Calculated properties

compound & space group & case & theory & remark & result & measured \\
\hline
initially bare InP(110), after adsorbing 4.1 Cl per nm² & - & removal of one surface atom as PCl3(g), 1.47 nm² cell & HSE06//r2SCAN+rVV10 & not checked against measurements; a rebuilt layer, which a real surface needn't reach; an upper bound & energy of removal at the most favourable site found, using surface ligands where any are needed 4.11 eV & - \\
NiSi(111) slab with Ni/Si termination and a PF$_{3}$ adsorbate layer & - & cell cross-section 1.16 nm^2 & rev-vdW-DF2 & not checked against measurements & integral adsorption energy per adsorbate at 0.9 nm⁻² (negative if bound) -0.84 eV; integral adsorption energy per adsorbate at 1.7 nm⁻² (negative if bound) -0.82 eV; integral adsorption energy per adsorbate at 2.6 nm⁻² (negative if bound) -0.82 eV; integral adsorption energy per adsorbate at 3.5 nm⁻² (negative if bound) -0.76 eV; integral adsorption energy per adsorbate at 4.3 nm⁻² (negative if bound) -0.65 eV; integral adsorption energy per adsorbate at 5.2 nm⁻² (negative if bound) -0.49 eV & - \\
clean a-InGaZnO$_{4}$ slab & - & Zr atom (bonded to 4 N, and to 2 O of the surface) of intact adsorbed Zr(NMe2)4, adsorbed at a surface density of 0.86 × 10¹⁴ per cm² & r2SCAN on r2SCAN+rVV10 geometries & one small patch, and a learned potential made the glass; partly dissociated, with a bond stretched by over 18% & net Bader charge of the zirconium atom in the ground state 2.53 e; Bader charge on Zr in the core-hole state, including the charge of the hole 2.46 e; increase in the adsorbate's Bader electron population with the core hole (an overestimate of the charge transfer) 0.39 & - \\
amorphous SiO2 with 2.1 OSiMe3 and 2.1 OH per nm² & - & F atom (in F5Mo; bonded to Mo; one of 5 alike) of reacted MoF6 (split into CH3F5Mo (with CH3 from the slab, with no bond to the surface) and F (on Si)), coverage 0.69 per nm² & r2SCAN ΔSCF on r2SCAN+rVV10 geometries & its lab check passed, but had no case like this; one small patch, and a learned potential made the glass; the surface is metastable, as it has a lower form; other products may be lower; less sure, as electrons probably drifted into a level that the hole pulls down & F 1s BE (vs. E$_{vac}$ of the adsorbate-free surface, one-point calibration to experiment) 690.65 eV & - \\
single Mn atom on a pristine 2D GaS sheet, one monolayer thick and freestanding & - & - & RPBE on r2SCAN+rVV10 geometries & not checked against measurements; a trap on the path costs more to leave; assumes that the spin changes freely & through-sheet diffusion barrier from where the atom lands 0.44 eV & - \\
gaseous PH2(NHMe) & - & name: (methylamino)phosphine & binary-encounter-Bethe (BEB) theory on Hartree-Fock orbitals with an ωB97M-V threshold & not checked against measurements & total ionisation cross section σ$_{ion}$ for 70 eV electrons 9.41 Å²; total ionisation cross section σ$_{ion}$ for 100 eV electrons 9.03 Å²; total ionisation cross section σ$_{ion}$ for 200 eV electrons 7.00 Å²; total ionisation cross section σ$_{ion}$ for 500 eV electrons 4.03 Å²; total ionisation cross section σ$_{ion}$ for 1000 eV electrons 2.43 Å² & - \\
atomic O on the Ru(0001) surface & - & 1.7 O atoms/nm², most stable site & BEEF-vdW on rescaled rev-vdW-DF2 geometries & the same calculation in rev-vdW-DF2 missed its lab check on pure metals & reaction energy for H$_{2}$O(g) → O(ads) + H$_{2}$(g) (negative if exothermic) -0.45 eV & - \\
Si-Si bond cleavage in SiH(OH)$_{2}$-SiH$_{3}$ (a cluster model of silicon) by OH⁻ in aqueous solution & - & microsolvated by 3 extra waters, 1 mol/L etchant, associative route & LC-ωPBE-D3(BJ)/SMD//B3LYP-D4 & this method missed its lab check; the change with temperature is unreliable & common logarithm of the transition-state theory (TST) rate per bond per second in 1 molar etchant at 80 °C 5.9 & - \\
gas-phase dissociation InMe2(hfac)⁻ → InMe2⁻ + hfac & - & hfac: hexafluoroacetylacetonato & ωB97M-V//ωB97X-D3(BJ) & not checked against measurements & 0 K dissociation energy 4.94 eV & - \\
the reaction MoOCl* → MoO* + Cl* on Mo(111) & - & - & harmonic transition-state theory on rev-vdW-DF2 & this method missed its lab check on barriers & lg(k$_{fwd}$/s⁻¹) at 200 °C 9.3; lg(k$_{fwd}$/s⁻¹) at 300 °C 10.0; lg(k$_{fwd}$/s⁻¹) at 400 °C 10.4; log₁₀(k_−1/s⁻¹), reverse step, per site with θ = 1 for each reacting adsorbate, T = 300 °C 10.0 & - \\
rutile cell of 8 TiO$_{2}$ formula units with substitution of 1 Al for Ti and 1 F for O & - & film orientation: (110), biaxial strain: -2%, space group: Cm, configuration: lowest in energy found, axes: ideal rutile with a ≤ b, conditions: single domain, 0 K, fixed strain & LDA & the same calculation in r2SCAN+rVV10 missed its lab check; the cell is polar, so this may be a frozen ferroelectric's response; r2SCAN+rVV10 missed a lab check of how strain shifts anatase's soft mode; undoped rutile TiO2 comes out much too soft & field-induced polarization perpendicular to the film at 1 MV/cm, for the softer field polarity 8.85 μC cm⁻²; capacitive energy density at 1 MV/cm (E ⊥ film plane, softer bias direction) 4.75 J/cm³ & - \\
gaseous SnH3(NH2) & - & name: amidotrihydridotin & B2GP-PLYP-D3(BJ)//ωB97X-D3(BJ) & not checked against measurements; the ion is at best metastable & adiabatic electron affinity EA_ad -0.36 eV; vertical detachment energy (VDE) of the anion 0.88 eV & - \\
gas-phase reaction HfF4(NCMe) → HfF4 + MeCN & - & NCMe: acetonitrile & PBE0-D3(BJ) & not checked against measurements & bond dissociation energy at 298 K (as an enthalpy) 71.9 kJ/mol; entropy change of the reaction at 298 K and 1 bar 129 J/(mol K) & - \\
gaseous MnCp2 & - & - & PBE0-D3(BJ) & a ground state's spin is unsure & μ 0.30 D; HOMO eigenvalue -5.21 eV; calculated ΔE$_{HOMO}$-LUMO 4.19 eV; zero-point vibrational energy 437.1 kJ/mol; standard absolute molar entropy, 298 K 447 J/(mol K); harmonic frequency of the strongest IR band 784 cm⁻¹ & - \\
RuO$_{2}$ & P4$_{2}$/mnm, no. 136 & - & r2SCAN+rVV10 on rescaled r2SCAN geometries & run without spin, though r2SCAN would give the crystal moments & formation energy per atom -1.22 eV/atom & formation enthalpy = -305 kJ/mol (tetragonal, 298 K) \\
otherwise hydrogen-covered silicon (001)-(2×1) surface with SB steps in the rebonded configuration & - & reaction AsH2* + H* → AsH* + H2(g) (elimination from an adsorbed fragment; the group's H leaves with the other site's H) at two neighbouring rebonded atoms at a step's foot (Si-AsH2 and Si-H), periodic surface cell, 4.73 nm² & r2SCAN+rVV10 & not checked against measurements; a spin crossing wasn't calculated; the path's product lies well above the lowest & reverse activation barrier measured from the adsorbed final state 0.09 eV & - \\
unsupported (001) nanosheet comprising 6 cationic layers of orthorhombic Pca21-ZrO$_{2}$ & - & polar axis: c, cell area: 27 Å², HCl uptake: 2 per face per cell, face labels: as-cut polarization & r2SCAN+rVV10 & not checked against measurements; the film left that phase as it relaxed, and what it became depends on the search & excess stress per surface in the direction of the 5.06 Å cell edge (positive values tensile) -1.79 N/m; excess stress per surface transverse to the 5.06 Å cell edge (positive values tensile) -1.67 N/m; magnitude of the excess shear force per unit length per face along the 5.06 Å cell edge 0.03 N/m & - \\
gas-phase reaction LaCp3 + NH3 → LaCp2(NH2) + CpH & - & - & CCSD(T)//PBE0-D3(BJ) & not checked against measurements; the saddle lies below the separated products; the barrier from the reactants' complex may be much higher & one-step enthalpic barrier at 298 K, measured from the isolated reactants 90.5 kJ/mol & - \\
gas-phase reaction BCl2(OEt) → BCl(OEt) + Cl & - & - & PBE0-D3(BJ) & not checked against measurements & bond dissociation energy at 298 K (as an enthalpy) 494.8 kJ/mol; entropy change of the reaction at 298 K and 1 bar 146 J/(mol K) & - \\
Ta(NMe2)5 adsorbed on hydroxylated monoclinic HfO2(-111), with 2.3 terminal OH and 2.3 bridging OH per nm² & - & associative (non-dissociative) adsorption at 0.76 nm⁻² & rev-vdW-DF2//r2SCAN+rVV10 & not checked against measurements; at best metastable, as a reacted form is lower in r2SCAN+rVV10 & adsorption energy, defined as E(adsorbate/surface) − E(surface) − E(free adsorbate) -1.10 eV & - \\
Al & Fm-3m & free-standing 1.84 nm thick (111) film, 8 atomic layers & r2SCAN & - & DOS at E$_{F}$ 0.349 states/(eV atom) & - \\
peroxide state of self-trapped holes (charge +2) in amorphous In-Ga oxide with cation ratio In:Ga = 2:1 & - & Fermi level at the conduction band minimum, against the perfect film & HSE06 & a learned potential made the glass; not checked against measurements, and a related check on crystals missed & standard deviation over sites at the top of the valence band of the formation energy (charge +2) 0.24 eV & - \\
supported Pd_5 cluster on bare AlN(10$\bar{1}$0) & - & putative global minimum, unreacted with the surface & r2SCAN+rVV10 & this method missed its lab check; a larger cell may hold a lower, longer shape; this method wrongly makes the bulk metal magnetic & ΔE per atom relative to bulk metal 0.87 eV & - \\
2×1-reconstructed Si(001), otherwise H-terminated & - & reaction Si2H6(g) → SiH3* + SiH3* (dissociative adsorption; SiH3 goes to the Si atom and SiH3 to the Ge atom) at the two atoms of one dimer (bare Si and bare Ge), periodic surface cell, 2.36 nm² & ωB97M-V//r2SCAN+rVV10 & r2SCAN+rVV10 missed its lab check on barriers & surface reaction barrier from the adsorbed reactant, E$_{act}$ 0.66 eV; apparent activation energy (TS relative to the separated reactants) 0.02 eV; reverse reaction barrier 2.57 eV; overall barrier height, largest energy difference between any state and a later, higher one 0.66 eV & - \\
Mg$_{3}$Au & P6$_{3}$/mmc, no. 194 & r2SCAN-relaxed structure & LAK + Boltzmann transport with a constant mean free path & the same calculation in r2SCAN missed its lab check & ordinary Hall coefficient for B ∥ a and ω$_{cτ}$ ≪ 1 at 295 K (R$_{H}$ < 0 for electrons) 2.99 ×10⁻¹⁰ m³/C; low-field ordinary Hall coeff. (295 K, B ∥ c, n-type negative) 1.43 ×10⁻¹⁰ m³/C; direction-averaged ordinary low-field Hall coefficient R$_{H}$ at 295 K (negative for electrons) 2.47 ×10⁻¹⁰ m³/C & - \\
bare Cu(111) & - & reaction C4H10N* + H2O → BuNH2 + OH* at a full inhibitor layer of butylamine (bound by BuNH2 → C4H10N* + ½ H2; 6.1 per nm²), 1.48 nm² cell, gas at 10 Pa & transition-state theory on optB88-vdW//r2SCAN+rVV10 & r2SCAN+rVV10 missed its lab check on layers' densities and losses; an unconfirmed saddle; with estimated vibrations & log10 of the reverse rate constant in s⁻¹ at 250 °C 9.0; decadic logarithm of the reaction probability per incident molecule at 250 °C -5.9 & - \\
the aqueous cleavage of the Si-H bond of Si(OSiH3)2(SiH3)-H (a cluster model of silicon's native oxide) by HF & - & 3 further explicit waters, etchant at 1 mol/L, associative path & r2SCAN-D4/SMD//B3LYP-D4 & this method missed its lab check & ΔG‡(25 °C, largest rise from reactants or any earlier minimum) 55.4 kJ/mol; common logarithm of the transition-state theory (TST) rate per bond per second in 1 molar etchant at 25 °C 3.1 & - \\
cyclo[C(CH3)(NCH3)N(CH3)SiH] adsorbed on Co(0001) & - & - & rev-vdW-DF2 & some starts fell apart, so it may be short-lived & Bader charge on the adsorbate (net) -0.21 e; Δφ on adsorption at 0.85 nm² per adsorbate -1.37 eV; upper end of the adsorbate's harmonic vibrational spectrum 3002 cm⁻¹ & - \\
surface decomposition of CH$_{3}$CH$_{2}$C* to CH$_{3}$CHC* + H* on the Si termination of tetragonal-phase MoSi$_{2}$(112) & - & - & harmonic transition-state theory on optB88-vdW//rev-vdW-DF2 & the same calculation in rev-vdW-DF2 missed its lab check on barriers & lg(k$_{fwd}$/s⁻¹) at 200 °C 2.2; lg(k$_{fwd}$/s⁻¹) at 300 °C 4.1; lg(k$_{fwd}$/s⁻¹) at 400 °C 5.4 & - \\
the gas-phase protolysis TiBr4 + HI → TiBr3I + HBr & - & - & transition-state theory with Eckart tunneling on ωB97M-V//ωB97X-D3(BJ) & this method missed its lab check on rates & log10 per-collision reaction probability (HPL, 100 °C) -13.3; log10 per-collision reaction probability (HPL, 200 °C) -11.1; log10 per-collision reaction probability (HPL, 300 °C) -9.6; log10 per-collision reaction probability (HPL, 400 °C) -8.5 & - \\
In on B's site beside a vacancy of N in free-standing monolayer h-BN & - & - & rev-vdW-DF2 & depends on the cell's size; not checked against measurements & binding energy of the complex (neutral pair from neutral constituents, positive if bound) 4.90 eV & - \\
BP & F$\bar{4}$3m, no. 216 & 30° Shockley partial, Burgers vector 1/6⟨112⟩, line along ⟨110⟩, glide plane (111), core structure: glide set, with its core atoms paired along the line, dipole array with cores 15 Å apart & r2SCAN & not checked against measurements & dislocation core energy per unit length (core radius r$_{c}$ = b), average of the B and P cores 0.246 eV/Å; total energy per unit length of dislocation line, E$_{core}$ + E$_{el}$ + E$_{SF}$, B/P core average 0.796 eV/Å; coefficient of ln(R/r$_{c}$) in the elastic energy per unit length 0.300 eV/Å; average excess volume per unit length of the B-core and P-core dislocations 1.4 Å³/Å & - \\